Calculated properties

Q: What does HSE06, as a correction to r2SCAN+rVV10 give for the (11-20) CaP surface (#189) (remark: from the mean of two faces 0.5 eV apart)?
A: The ionisation energy by HSE06 is 1.87 eV and the electron affinity by HSE06 is 0.85 eV.

Task: estimate the HSE06, as a correction to r2SCAN+rVV10 result for the (100) AgSe2Tb surface (#109) (remark: a learned potential puts a cut that couldn't be used 0.10 J/m² lower; the crystal distorts in a learned potential; 4f levels left out).
Answer: ionisation energy by HSE06 4.49 eV and electron affinity by HSE06 3.05 eV

Q: What does HSE06, as a correction to r2SCAN+rVV10 give for the (130) CaO3Pt surface (#63)?
A: The ionisation energy by HSE06 is 5.19 eV and the electron affinity by HSE06 is 2.08 eV.

Q: What does HSE06, as a correction to r2SCAN+rVV10 give for the (100) surface of Ag2HgSiTe2Se2 (C2)?
A: The ionisation energy by HSE06 is 5.16 eV and the electron affinity by HSE06 at the most stable face is 4.09 eV.

Task: estimate the HSE06, as a correction to r2SCAN result for the (100) Al8O14Si surface (#26) (atoms: as cut) (remark: a learned potential puts a cut that couldn't be used 0.58 J/m² lower).
Answer: ionisation energy by HSE06 6.41 eV and electron affinity by HSE06 1.29 eV

Q: What does HSE06, as a correction to r2SCAN+rVV10 give for the (100) surface of PtAsSe (Pbcn)?
A: The ionisation energy by HSE06 is 5.82 eV and the electron affinity by HSE06 is 4.06 eV.

Q: What does HSE06, as a correction to r2SCAN+rVV10 give for the (110) zinc-blende MgTe surface?
A: The ionisation energy by HSE06 is 6.34 eV and the electron affinity by HSE06 at the most stable face is 2.84 eV.

Q: What does HSE06, as a correction to r2SCAN+rVV10 give for the (101) Cd2HgS3 surface (#9)?
A: The ionisation energy by HSE06 is 6.36 eV and the electron affinity by HSE06 is 4.79 eV.

Q: What does HSE06, as a correction to r2SCAN+rVV10 give for the (110) surface of ZnGa2SnAs4 (I-42m)?
A: The ionisation energy by HSE06 is 5.23 eV and the electron affinity by HSE06 at the most stable face is 4.19 eV.

Q: What does HSE06, as a correction to r2SCAN+rVV10 give for the (11-20) Cr2K2O8Pb surface (#166) (against: GaAs) (remark: the crystal distorts in a learned potential)?
A: The ionisation energy by HSE06 is 8.00 eV and the electron affinity by HSE06 is 4.36 eV.

Q: What does HSE06, as a correction to r2SCAN+rVV10 give for the (010) BiCdCsTe3 surface (#63)?
A: The ionisation energy by HSE06 is 3.35 eV and the electron affinity by HSE06 is 2.04 eV.

Q: What does HSE06, as a correction to r2SCAN+rVV10 give for the (11-20) Ca3MnO6Zn surface (#167)?
A: The ionisation energy by HSE06 is 4.91 eV and the electron affinity by HSE06 at the most stable face is 0.60 eV.

Q: What does HSE06, as a correction to r2SCAN+rVV10 give for the (100) CuAu-I ordered In0.5Ga0.5As surface?
A: The ionisation energy by HSE06 is 5.17 eV and the electron affinity by HSE06 at the most stable face is 4.46 eV.

Q: What does HSE06, as a correction to r2SCAN+rVV10 give for the (0001) rhombohedral Al4C3 surface?
A: The ionisation energy by HSE06 is 4.44 eV and the electron affinity by HSE06 at the most stable face is 2.30 eV.

Q: What does HSE06, as a correction to r2SCAN+rVV10 give for the (100) defect chalcopyrite Ga2HgSe4 surface?
A: The ionisation energy by HSE06 is 6.74 eV and the electron affinity by HSE06 is 4.84 eV.

Q: What does HSE06, as a correction to r2SCAN+rVV10 give for the (0001) SSeW surface (#164) (remark: about 0.7 eV less on a face of like energy)?
A: The ionisation energy by HSE06 is 5.38 eV and the electron affinity by HSE06 at the most stable face is 4.27 eV.